DFT results

compound; space group; method; result
SiSeS; Ima2, #46; r2SCAN+rVV10; "conduction-band density-of-states effective mass 1.5 mₑ; effective density of states in the conduction band at 300 K 4.4e+19 per cm³; energy of the next conduction band above the lowest one 1.13 eV; hole eff. mass 1.8 mₑ; density of states effective mass of holes 3.3 mₑ; effective DOS Nv (T = 300 K) 1.5e+20 per cm³"
cesium potassium indium bromide CsK2InBr6; R3, #146; r2SCAN+rVV10; "conduction-band density-of-states effective mass 0.83 mₑ; effective density of states in the conduction band at 300 K 1.9e+19 per cm³; energy of the next conduction band above the lowest one 2.24 eV; hole eff. mass 14 mₑ; density of states effective mass of holes 19 mₑ; effective DOS Nv (T = 300 K) 2e+21 per cm³"
rubidium dysprosium thulium oxide Rb3DyTm2O6; C2/m, #12; r2SCAN; "conduction-band density-of-states effective mass 1.3 mₑ; effective density of states in the conduction band at 300 K 3.7e+19 per cm³; energy of the next conduction band above the lowest one 0.94 eV; hole eff. mass 2.3 mₑ; density of states effective mass of holes 6.8 mₑ; effective DOS Nv (T = 300 K) 4.4e+20 per cm³"
sodium thorium titanium telluride Na3ThTi2Te6; C2/m, #12; r2SCAN+rVV10; "conduction-band density-of-states effective mass 5.3 mₑ; effective density of states in the conduction band at 300 K 3e+20 per cm³; energy offset of the next same-spin conduction band 0.12 eV; E_CBM(opposite spin) − E_CBM 0.27 eV; hole eff. mass 1.3 mₑ; density of states effective mass of holes 1.8 mₑ"
magnesium zinc fluoride MgZn2F6; P4_2/mnm, #136; r2SCAN; "conduction-band density-of-states effective mass 0.50 mₑ; effective density of states in the conduction band at 300 K 8.9e+18 per cm³; energy of the next conduction band above the lowest one 1.89 eV; hole eff. mass 3.4 mₑ; density of states effective mass of holes 14 mₑ; effective DOS Nv (T = 300 K) 1.3e+21 per cm³"
potassium cerium bismuth sulfide K3CeBi3S8; R-3m, #166; r2SCAN+rVV10; "conduction-band density-of-states effective mass 23 mₑ; effective density of states in the conduction band at 300 K 2.7e+21 per cm³; energy of the next conduction band above the lowest one 0.15 eV; hole eff. mass 2.1 mₑ; density of states effective mass of holes 7.3 mₑ; effective DOS Nv (T = 300 K) 4.9e+20 per cm³"
lithium magnesium titanium oxide Li2MgTiO4; I-4m2, #119; r2SCAN; "conduction-band density-of-states effective mass 2.2 mₑ; effective density of states in the conduction band at 300 K 8e+19 per cm³; energy of the next conduction band above the lowest one 1.15 eV; hole eff. mass 1.7 mₑ; density of states effective mass of holes 3.6 mₑ; effective DOS Nv (T = 300 K) 1.7e+20 per cm³"
barium peroxide; Cmce, #64; r2SCAN; "conduction-band density-of-states effective mass 4.5 mₑ; effective density of states in the conduction band at 300 K 2.4e+20 per cm³; energy of the next conduction band above the lowest one 0.02 eV; hole eff. mass 6.6 mₑ; density of states effective mass of holes 6.6 mₑ; effective DOS Nv (T = 300 K) 4.2e+20 per cm³"
ZrO2; Pbca; r2SCAN; "conduction-band density-of-states effective mass 1.3 mₑ; effective density of states in the conduction band at 300 K 3.7e+19 per cm³; energy of the next conduction band above the lowest one 0.46 eV; hole eff. mass 2.1 mₑ; density of states effective mass of holes 2.0 mₑ; effective DOS Nv (T = 300 K) 7.3e+19 per cm³"
PbCrTeO6; C2; r2SCAN; "conduction-band density-of-states effective mass 9.2 mₑ; effective density of states in the conduction band at 300 K 7e+20 per cm³; energy offset of the next same-spin conduction band 1.37 eV; hole eff. mass 4.0 mₑ; density of states effective mass of holes 5.2 mₑ; effective DOS Nv (T = 300 K) 3e+20 per cm³"
C18H13ClN2O; P-1, #2; r2SCAN+rVV10; "conduction-band density-of-states effective mass 4.8 mₑ; effective density of states in the conduction band at 300 K 2.7e+20 per cm³; energy of the next conduction band above the lowest one 0.00 eV; hole eff. mass 7.2 mₑ; density of states effective mass of holes 4.3 mₑ; effective DOS Nv (T = 300 K) 2.2e+20 per cm³"
Cu(NH3)2Br; C2/c, #15; r2SCAN+rVV10; "conduction-band density-of-states effective mass 0.51 mₑ; effective density of states in the conduction band at 300 K 9.1e+18 per cm³; energy of the next conduction band above the lowest one 1.16 eV; hole eff. mass 1.2 mₑ; density of states effective mass of holes 3.6 mₑ; effective DOS Nv (T = 300 K) 1.7e+20 per cm³"